First-principles data

Task: estimate the r2SCAN+rVV10 result for Ce-alloyed polar Pca2₁ Hf0.5Zr0.5O2 with Ce on 6.25% of cation sites (epitaxially strained to the (111) plane of the polar phase at +2% biaxial strain, in its own lowest-energy orientation, single Hf15Zr15Ce2O64 SQS).
Answer: mean atomic charge of Ce from Bader analysis 2.42 e, mean atomic charge of Hf from Bader analysis 2.73 e, mean atomic charge of Zr from Bader analysis 2.69 e and mean atomic charge of O from Bader analysis -1.35 e